First-principles data

At the r2SCAN+U level, Na2CaPuBr8 (space group P2/m) shows a number of electrons in occupied 6d states per Pu atom of 2.2, a number of electrons in occupied 5f states per Pu atom of 4.9, a mean energy of the filled plutonium 5f states measured from the valence band edge of -2.32 eV, a number of electrons in occupied 4p states per Br atom of 5.5 and a mean energy of the filled bromine 4p states measured from the valence band edge of -1.46 eV.

According to r²SCAN, Y2CoNiSi4 (space group Amm2) has a number of electrons in occupied 4d states per Y atom of 2.3, an Y 4d-band center vs. EF (occupied states) of -2.88 eV, a number of electrons in occupied 3d states per Co atom of 8.1, a Co 3d-band center vs. EF (occupied states) of -1.84 eV, a number of electrons in occupied 3d states per Ni atom of 8.9 and a Ni 3d-band center vs. EF (occupied states) of -2.62 eV.

According to r²SCAN, Zr4C2BiP (space group P-6m2) has a number of electrons in occupied 4d states per Zr atom of 2.9, a number of electrons in occupied 2p states per C atom of 3.3, a C 2p-band center vs. EF (occupied states) of -3.20 eV, a number of electrons in occupied 6s states per Bi atom of 1.7, a Bi 6s-band center vs. EF (occupied states) of -11.71 eV and a number of electrons in occupied 6p states per Bi atom of 3.4.

According to r²SCAN, RbGdW2O8 (space group C2/c) has a number of electrons in occupied 5d states per W atom of 3.1, a mean energy of the filled tungsten 5d states measured from the valence band edge of -3.71 eV, a number of electrons in occupied 2p states per O atom of 4.8 and a mean energy of the filled oxygen 2p states measured from the valence band edge of -1.98 eV.

At the r2SCAN+rVV10 level, Tl2TeI2Cl4 (space group I4/m) shows a number of electrons in occupied 6s states per Tl atom of 2.0, a mean energy of the filled thallium 6s states measured from the valence band edge of -3.77 eV, a number of electrons in occupied 6p states per Tl atom of 0.8, a number of electrons in occupied 5s states per Te atom of 2.0, a mean energy of the filled tellurium 5s states measured from the valence band edge of -10.93 eV and a number of electrons in occupied 5p states per Te atom of 2.8.

At the r²SCAN level, ordered BaIn0.5Ga1.5 (space group Cm) shows a number of electrons in occupied 5p states per Ba atom of 5.9, a Ba 5p-band center vs. EF (occupied states) of -14.12 eV, a number of electrons in occupied 5s states per In atom of 1.2, an In 5s-band center vs. EF (occupied states) of -5.69 eV, a number of electrons in occupied 5p states per In atom of 2.4 and an In 5p-band center vs. EF (occupied states) of -2.53 eV.

At the r²SCAN level, SrPtP (space group Pmc2_1) shows a number of electrons in occupied 5d states per Pt atom of 9.1, a mean energy of the filled platinum 5d states measured from the valence band edge of -3.89 eV, a number of electrons in occupied 3p states per P atom of 4.2 and a mean energy of the filled phosphorus 3p states measured from the valence band edge of -3.67 eV.

According to r2SCAN+rVV10, GST-415 (Ge4SbTe5) (space group Immm) has a number of electrons in occupied 4s states per Ge atom of 1.9, a Ge 4s-band center vs. EF (occupied states) of -7.96 eV, a number of electrons in occupied 4p states per Ge atom of 2.2, a number of electrons in occupied 5s states per Sb atom of 1.9, a Sb 5s-band center vs. EF (occupied states) of -9.38 eV and a number of electrons in occupied 5p states per Sb atom of 3.0.

At the r2SCAN+U level, AgNi2AuO4 (space group P-6m2) shows a number of electrons in occupied 4d states per Ag atom of 9.6, an Ag 4d-band center vs. EF (occupied states) of -3.88 eV, a number of electrons in occupied 3d states per Ni atom of 8.1, a Ni 3d-band center vs. EF (occupied states) of -3.42 eV, a number of electrons in occupied 5d states per Au atom of 9.3 and an Au 5d-band center vs. EF (occupied states) of -3.91 eV.

According to r²SCAN, Y3Cu2Ga7 (space group Cmmm) has a number of electrons in occupied 4p states per Ga atom of 2.2 and a Ga 4p-band center vs. EF (occupied states) of -2.96 eV.

At the r2SCAN+rVV10 level, La4SnSb2 (space group I-42d) shows a number of electrons in occupied 5p states per Sn atom of 3.0, a Sn 5p-band center vs. EF (occupied states) of -1.56 eV, a number of electrons in occupied 5s states per Sb atom of 1.5, a Sb 5s-band center vs. EF (occupied states) of -9.28 eV, a number of electrons in occupied 5p states per Sb atom of 3.6 and a Sb 5p-band center vs. EF (occupied states) of -2.58 eV.

At the r²SCAN level, TeSeO4 (space group Cc) shows a number of electrons in occupied 2p states per O atom of 4.8 and a mean energy of the filled oxygen 2p states measured from the valence band edge of -3.12 eV.

According to r²SCAN, MgGaGe (space group R-3m) has a number of electrons in occupied 4p states per Ge atom of 3.5 and a Ge 4p-band center vs. EF (occupied states) of -3.50 eV.

According to r²SCAN, Y3GeN2 (space group P63/mmc) has a number of electrons in occupied 4d states per Y atom of 1.7, an Y 4d-band center vs. EF (occupied states) of -2.98 eV, a number of electrons in occupied 4s states per Ge atom of 1.5, a Ge 4s-band center vs. EF (occupied states) of -8.15 eV, a number of electrons in occupied 4p states per Ge atom of 2.8 and a Ge 4p-band center vs. EF (occupied states) of -2.00 eV.

At the r2SCAN+U level, Ni3Cr2Ti(PO4)6 (space group R3) shows a number of electrons in occupied 3d states per Ni atom of 8.1, a Ni 3d-band center vs. EF (occupied states) of -2.78 eV, a number of electrons in occupied 3d states per Cr atom of 4.0, a Cr 3d-band center vs. EF (occupied states) of -2.87 eV, a number of electrons in occupied 3d states per Ti atom of 1.9 and a Ti 3d-band center vs. EF (occupied states) of -4.57 eV.

At the r²SCAN level, TiV2Al4 (space group I4/mmm) shows a number of electrons in occupied 3d states per Ti atom of 2.9, a Ti 3d-band center vs. EF (occupied states) of -1.39 eV, a number of electrons in occupied 3d states per V atom of 4.0, a V 3d-band center vs. EF (occupied states) of -1.57 eV, a number of electrons in occupied 3p states per Al atom of 2.4 and an Al 3p-band center vs. EF (occupied states) of -3.28 eV.